Computed values

Calculations on AsB₂Ga₂N₂Sb (space group Pm) with DFT-LDA (remark: doubtful: it includes the strain energy of another functional's geometry) yield an energy of formation of -0.19 eV/atom.
Calculations on MoN₂Nb (space group Pmm2) with DFT (PBEsol) yield a bulk modulus of 358 GPa.
With DFT (PBEsol), we obtain for neutral Heᵢ in gray As (32-atom host supercell) a largest shift of a host atom of 0.166 Å.
Calculations on 2H-AlP (10-10) (10.0 Å thick layer) with DFT (PBEsol) yield an electron affinity of 3.98 eV.
With MACE-MPA-0 (machine-learned potential), we obtain for neutral Ni_Si in Ni₂ScSi₂ (space group I4/mmm) (25-atom supercell, elemental reference states) a defect formation energy of 1.36 eV.
Calculations on Se substituting for S in Zr2CS MAX phase (space group P63/mmc) (1 in 8) with MS2 yield a density of states within about 0.4 eV of the Fermi level of 0.234 states/eV per atom.
Calculations on a neutral Se vacancy (site 3 of 4) in WMo3Se8 (space group Pmm2) (24-atom cell) with hybrid DFT (HSE06) yield a calculated widest gap near the Fermi level of 0.645 eV and a calculated gap between filled and empty levels of 0.645 eV.
With DFT (PBEsol), we obtain for Ga₂InN₄Sc (11-20) (space group P3m1) (5.0 Å thick layer) an electron affinity of 3.85 eV.
With SCAN, we obtain for the (001) surface of GaAl2 (space group I4/mmm) (11.7 Å film) (remark: doubtful: it includes the strain energy of another functional's geometry) a surface energy of 1.10 J/m2.
With DFT (PBEsol), we obtain for O₂Si (100) (space group P2₁) (4.4 Å thick layer) an ionization energy of 8.37 eV. When O2Si (amorphous) is measured, the ionisation energy is 9.4 eV.
With PBE+D3, we obtain for HgMgTe₃Zn (space group P3m1) a mean electron mass of 0.05 m_e.
With r2SCAN+rVV10, we obtain for Hf2N2ClBr (space group R3m) a calculated band gap of 2.29 eV.